RPBE on rescaled r2SCAN geometries predicts that O trapped at a vacancy in Nb (space group Im-3m) (vacancies in equilibrium, under 1 bar of O2, if no compound forms) (remark: not checked against measurements; beyond the dilute limit, so only a formal value) has a log10 of the equilibrium concentration of dissolved O in atoms per host atom at 100 °C of 16.8, a log10 of the equilibrium concentration of dissolved O in atoms per host atom at 400 °C of 7.6 and a log10 of the equilibrium concentration of dissolved O in atoms per host atom at 800 °C of 3.4.

r2SCAN meta-GGA predicts that O in an interstitial position in orthorhombic TiSi (space group Pnma, #62) (at 1 bar O2, assuming no compound formation) (remark: not checked against measurements; beyond the dilute limit, so only a formal value) has a log10 of the equilibrium concentration of dissolved O in atoms per host atom at 100 °C of 12.6, a log10 of the equilibrium concentration of dissolved O in atoms per host atom at 400 °C of 4.9 and a log10 of the equilibrium concentration of dissolved O in atoms per host atom at 800 °C of 1.4.

RPBE predicts that O at a vacancy trap site in cubic Ni (space group Fm-3m, #225) (FM, with equilibrium vacancies, at 1 bar O2, compound formation neglected) (remark: not checked against measurements) has a log10 of the equilibrium concentration of dissolved O in atoms per host atom at 100 °C of -17.3, a log10 of the equilibrium concentration of dissolved O in atoms per host atom at 400 °C of -11.1 and a log10 of the equilibrium concentration of dissolved O in atoms per host atom at 800 °C of -8.1.

RPBE on rescaled r2SCAN geometries predicts that O in an interstitial position in cubic Pd (space group Fm-3m, #225) (at 1 bar O2, assuming no compound formation) (remark: the same calculation in r2SCAN missed its lab check on heats of solution; run without spin, though r2SCAN would give the crystal moments) has a log10 of the equilibrium concentration of dissolved O in atoms per host atom at 100 °C of -17.7, a log10 of the equilibrium concentration of dissolved O in atoms per host atom at 400 °C of -11.8 and a log10 of the equilibrium concentration of dissolved O in atoms per host atom at 800 °C of -9.0.

r2SCAN meta-GGA gives interstitial O in RhAl (space group Pm-3m) (under 1 bar of O2, if no compound forms) (remark: not checked against measurements) a log10 of the equilibrium concentration of dissolved O in atoms per host atom at 100 °C of -8.7, a log10 of the equilibrium concentration of dissolved O in atoms per host atom at 400 °C of -6.7 and a log10 of the equilibrium concentration of dissolved O in atoms per host atom at 800 °C of -5.7.

r2SCAN meta-GGA gives O in an interstitial position in cubic Ta (space group Im-3m, #229) (in 1 bar H2O + 1 bar H2, provided no compound precipitates) (remark: this method missed its lab check on heats of solution; beyond the dilute limit, so only a formal value) a log10 of the equilibrium concentration of dissolved O in atoms per host atom at 100 °C of 23.5, a log10 of the equilibrium concentration of dissolved O in atoms per host atom at 400 °C of 12.3 and a log10 of the equilibrium concentration of dissolved O in atoms per host atom at 800 °C of 7.3.

RPBE on rescaled r2SCAN geometries gives O in an interstitial position in hexagonal Os (space group P63/mmc, #194) (in 1 bar H2O + 1 bar H2, provided no compound precipitates) (remark: the same calculation in r2SCAN missed its lab check on heats of solution) a log10 of the equilibrium concentration of dissolved O in atoms per host atom at 100 °C of -71.4, a log10 of the equilibrium concentration of dissolved O in atoms per host atom at 400 °C of -40.6 and a log10 of the equilibrium concentration of dissolved O in atoms per host atom at 800 °C of -26.2.

r2SCAN+rVV10 on rescaled r2SCAN geometries predicts that O at a vacancy trap site in cubic V (space group Im-3m, #229) (vacancies in thermal equilibrium, H2O and H2 partial pressures of 1 bar each, neglecting compound formation) (remark: not checked against measurements; run without spin, though r2SCAN would give the crystal moments; beyond the dilute limit, so only a formal value) has a log10 of the equilibrium concentration of dissolved O in atoms per host atom at 100 °C of 2.6, a log10 of the equilibrium concentration of dissolved O in atoms per host atom at 400 °C of 0.8 and a log10 of the equilibrium concentration of dissolved O in atoms per host atom at 800 °C of 0.1.

PBEsol on rescaled r2SCAN geometries gives O in an interstitial position in cubic Mo (space group Im-3m, #229) (in 1 bar H2O + 1 bar H2, provided no compound precipitates) (remark: the same calculation in r2SCAN missed its lab check on heats of solution) a log10 of the equilibrium concentration of dissolved O in atoms per host atom at 100 °C of -30.4, a log10 of the equilibrium concentration of dissolved O in atoms per host atom at 400 °C of -17.1 and a log10 of the equilibrium concentration of dissolved O in atoms per host atom at 800 °C of -10.7.

RPBE on rescaled r2SCAN geometries predicts that O in an interstitial position in orthorhombic TiSi2 (space group Fddd, #70) (at 1 bar O2, assuming no compound formation) (remark: not checked against measurements) has a log10 of the equilibrium concentration of dissolved O in atoms per host atom at 800 °C of -2.1.

r2SCAN meta-GGA predicts that O in an interstitial position in tetragonal Al3Ti (space group I4/mmm, #139) (in 1 bar H2O + 1 bar H2, provided no compound precipitates) (remark: not checked against measurements) has a log10 of the equilibrium concentration of dissolved O in atoms per host atom at 100 °C of -2.3.

r2SCAN+rVV10 on rescaled r2SCAN geometries gives O in an interstitial position in hexagonal Ti (space group P63/mmc, #194) (at 1 bar O2, assuming no compound formation) (remark: the same calculation in r2SCAN missed its lab check on heats of solution; beyond the dilute limit, so only a formal value) a log10 of the equilibrium concentration of dissolved O in atoms per host atom at 100 °C of 78.6, a log10 of the equilibrium concentration of dissolved O in atoms per host atom at 400 °C of 41.5 and a log10 of the equilibrium concentration of dissolved O in atoms per host atom at 800 °C of 24.3.

PBEsol on rescaled r2SCAN geometries predicts that O in an interstitial position in hexagonal TiB2 (space group P6/mmm, #191) (at 1 bar O2, assuming no compound formation) (remark: not checked against measurements) has a log10 of the equilibrium concentration of dissolved O in atoms per host atom at 100 °C of -37.6, a log10 of the equilibrium concentration of dissolved O in atoms per host atom at 400 °C of -23.1 and a log10 of the equilibrium concentration of dissolved O in atoms per host atom at 800 °C of -16.3.

RPBE on rescaled r2SCAN geometries gives O in an interstitial position in cubic Cu (space group Fm-3m, #225) (in 1 bar H2O + 1 bar H2, provided no compound precipitates) (remark: the same calculation in r2SCAN missed its lab check on heats of solution) a log10 of the equilibrium concentration of dissolved O in atoms per host atom at 100 °C of -37.8, a log10 of the equilibrium concentration of dissolved O in atoms per host atom at 400 °C of -21.8 and a log10 of the equilibrium concentration of dissolved O in atoms per host atom at 800 °C of -14.3.

r2SCAN+rVV10 on rescaled r2SCAN geometries gives O in an interstitial position in cubic W (space group Pm-3n, #223) (at 1 bar O2, assuming no compound formation) (remark: the same calculation in r2SCAN missed its lab check on heats of solution; beyond the dilute limit, so only a formal value) a log10 of the equilibrium concentration of dissolved O in atoms per host atom at 100 °C of 1.0 and a log10 of the equilibrium concentration of dissolved O in atoms per host atom at 400 °C of -1.6.

PBEsol on rescaled r2SCAN geometries predicts that O in an interstitial position in hexagonal Zr (space group P63/mmc, #194) (in 1 bar H2O + 1 bar H2, provided no compound precipitates) (remark: the same calculation in r2SCAN missed its lab check on heats of solution; beyond the dilute limit, so only a formal value) has a log10 of the equilibrium concentration of dissolved O in atoms per host atom at 100 °C of 42.8, a log10 of the equilibrium concentration of dissolved O in atoms per host atom at 400 °C of 22.8 and a log10 of the equilibrium concentration of dissolved O in atoms per host atom at 800 °C of 13.7.

PBEsol on rescaled r2SCAN geometries gives O in an interstitial position in cubic Rh (space group Fm-3m, #225) (in 1 bar H2O + 1 bar H2, provided no compound precipitates) (remark: the same calculation in r2SCAN missed its lab check on heats of solution) a log10 of the equilibrium concentration of dissolved O in atoms per host atom at 100 °C of -53.3, a log10 of the equilibrium concentration of dissolved O in atoms per host atom at 400 °C of -30.5 and a log10 of the equilibrium concentration of dissolved O in atoms per host atom at 800 °C of -19.8.

r2SCAN+rVV10 on rescaled r2SCAN geometries predicts that interstitial O in IrSi (space group Pnma) (under 1 bar of O2, if no compound forms) (remark: not checked against measurements) has a log10 of the equilibrium concentration of dissolved O in atoms per host atom at 100 °C of -5.7, a log10 of the equilibrium concentration of dissolved O in atoms per host atom at 400 °C of -5.2 and a log10 of the equilibrium concentration of dissolved O in atoms per host atom at 800 °C of -5.0.

RPBE on rescaled r2SCAN geometries gives O in an interstitial position in cubic AlSc (space group Pm-3m, #221) (in 1 bar H2O + 1 bar H2, provided no compound precipitates) (remark: not checked against measurements; beyond the dilute limit, so only a formal value) a log10 of the equilibrium concentration of dissolved O in atoms per host atom at 100 °C of 23.9, a log10 of the equilibrium concentration of dissolved O in atoms per host atom at 400 °C of 12.5 and a log10 of the equilibrium concentration of dissolved O in atoms per host atom at 800 °C of 7.3.

RPBE on rescaled r2SCAN geometries predicts that interstitial O in CuAl2 (space group I4/mcm) (under 1 bar of O2, if no compound forms) (remark: not checked against measurements; beyond the dilute limit, so only a formal value) has a log10 of the equilibrium concentration of dissolved O in atoms per host atom at 100 °C of 38.7, a log10 of the equilibrium concentration of dissolved O in atoms per host atom at 400 °C of 19.2 and a log10 of the equilibrium concentration of dissolved O in atoms per host atom at 800 °C of 10.2.

RPBE on rescaled r2SCAN geometries predicts that O trapped at a vacancy in Au (space group Fm-3m) (vacancies in equilibrium, under 1 bar each of H2O and H2, if no compound forms) (remark: not checked against measurements) has a log10 of the equilibrium concentration of dissolved O in atoms per host atom at 100 °C of -49.3, a log10 of the equilibrium concentration of dissolved O in atoms per host atom at 400 °C of -27.7 and a log10 of the equilibrium concentration of dissolved O in atoms per host atom at 800 °C of -17.5.

RPBE on rescaled r2SCAN geometries predicts that O in an interstitial position in cubic AlMo3 (space group Pm-3n, #223) (in 1 bar H2O + 1 bar H2, provided no compound precipitates) (remark: not checked against measurements) has a log10 of the equilibrium concentration of dissolved O in atoms per host atom at 100 °C of -36.7, a log10 of the equilibrium concentration of dissolved O in atoms per host atom at 400 °C of -21.1 and a log10 of the equilibrium concentration of dissolved O in atoms per host atom at 800 °C of -13.6.

PBEsol on rescaled r2SCAN geometries predicts that O in an interstitial position in tetragonal Al3Nb (space group I4/mmm, #139) (in 1 bar H2O + 1 bar H2, provided no compound precipitates) (remark: not checked against measurements) has a log10 of the equilibrium concentration of dissolved O in atoms per host atom at 100 °C of -12.9, a log10 of the equilibrium concentration of dissolved O in atoms per host atom at 400 °C of -8.0 and a log10 of the equilibrium concentration of dissolved O in atoms per host atom at 800 °C of -5.6.

RPBE on rescaled r2SCAN geometries gives interstitial O in NiAl (space group Pm-3m) (under 1 bar of O2, if no compound forms) (remark: not checked against measurements; beyond the dilute limit, so only a formal value) a log10 of the equilibrium concentration of dissolved O in atoms per host atom at 100 °C of -0.7 and a log10 of the equilibrium concentration of dissolved O in atoms per host atom at 400 °C of -1.8.